Computed values

r2SCAN molecular dynamics predicts that one impact of a neutral 25 eV Ne atom on restructured a-Si$_{3}$N$_{4}$ with NH$_{2}$ and NH (normal impact, in-plane distance from the aim point 1.12 Å for N (depth 4.2 Å) and 0.41 Å for Si (depth 5.2 Å), sample at 0 K, depths referenced to the topmost host atom, negative outward) (remark: one trajectory, not a mean; a learned potential made the glass) has a depth of the projectile at t = 0.8 fs of -0.85 Å, a depth of the projectile at t = 5 fs of -0.20 Å, a depth of the projectile at t = 9.3 fs of 0.45 Å, a depth of the projectile at t = 13.5 fs of 1.10 Å, a depth of the projectile at t = 17.7 fs of 1.75 Å and a depth of the projectile at t = 21.9 fs of 2.40 Å.
r2SCAN molecular dynamics predicts that one impact of a neutral 25 eV Ar atom on Cl-passivated Si(100) (2×1), one Cl per dimer atom, after 3.4 per nm² of Cl-to-F exchange (normal incidence aimed 1.55 Å from F and 1.89 Å from Si, the first 1.5 Å above the top and the second at the top, slab at 0 K, host's highest atom as depth zero with negative values above it) (remark: one trajectory, not a mean) has a depth of the projectile at t = 38.6 fs of -0.77 Å, a depth of the projectile at t = 45.5 fs of -0.19 Å, a depth of the projectile at t = 65 fs of 0.88 Å, a depth of the projectile at t = 84.9 fs of 1.09 Å, a depth of the projectile at t = 251.6 fs of 0.61 Å and a depth of the projectile at t = 374.5 fs of -1.77 Å.